First-principles data

Crystal, Symmetry, Case, Method, Vacuum work function [eV]
CuS2Zn(11-20), "R3m, No. 160", -, DFT (r2SCAN), 5.97
B11 AgZr(001), -, -, DFT-PBE, 4.22
Nb2WTc, Fm-3m, (110) surface, r2SCAN+rVV10, 4.62
YPd3Se4, Pm-3n, (310) surface, r2SCAN+rVV10, 5.16
AlLiPt2(111), "Fm-3m, No. 225", -, r2SCAN+rVV10, 3.51
CeMg2Si2-type As2BaPd2(001), -, -, DFT (r2SCAN), 1.97
PPtSr(10-1), "P2_1/c, No. 14", -, DFT (r2SCAN), 3.26
Ac2Pd2Hg, Pmmn, (001) surface, r2SCAN+rVV10, 2.51